DFT results

Q: What does WC give for C40 chromium disilicide?
A: The calculated widest gap near the Fermi level is 0.336 eV and the calculated gap between filled and empty levels is 0.336 eV.
In experiments on CrSi2 (P6222), the band gap is 0.35 eV (C40, single crystal).

Q: What does HSE give for Y substituting for Pt in PtCu3 (space group Pm-3m) (1 in 8)?
A: The density of states within about 0.4 eV of the Fermi level is 0.254 states/eV per atom.

Q: What does PBEsol+D3 give for a (10-10)-oriented BaSbTl surface (space group P6_3mc, #186) (12.6 Å film) (remark: doubtful: it includes the strain energy of another functional's geometry)?
A: The surface energy is 0.80 J/m².

Task: estimate the GGA-PBEsol result for the (110) surface of uranium arsenide (UAs) (space group Pm-3m, #221) (14.6 Å film).
Answer: net moment 1.35 μB per atom

Q: What does MS1 give for a neutral cobalt vacancy (Vac(Co)) in CoRuSi3V (space group R3m, #160) (24-atom cell, from the pure elements) (remark: doubtful: it includes the strain energy of another functional's geometry)?
A: The defect formation energy is 2.86 eV.

Task: estimate the GGA-PBEsol result for a (11-20)-oriented Al5Co2Ni2Ru surface (space group Cm, #8) (6.1 Å film).
Answer: surface energy 2.13 J/m²

Q: What does r²SCAN give for Sn substituting for In in Cu2InGaO4 (space group Imm2) (1 in 4)?
A: The lattice constant a is 3.141 Å, the lattice constant b is 23.07 Å, the lattice constant c is 5.466 Å, the mean distance from the doped site to its 6 nearest neighbours is 2.117 Å and the change in volume per atom is 0.961 %.

Q: What does r²SCAN give for Ir2Ni2Cu2AlGa5 (space group I4mm)?
A: The density is 10.71 g/cm³, the mean distance to the nearest neighbour is 2.542 Å, the lattice constant a is 4.236 Å, the lattice constant c is 17.35 Å, the mean distance from Al to its 8 nearest neighbours is 2.527 Å and the mean distance from Ga to its 8 nearest neighbours is 2.573 Å.